Compound; Space group; Theory; Enthalpy of formation [eV atom⁻¹]
intermetallic MnOs; Pmma; r²SCAN; -0.06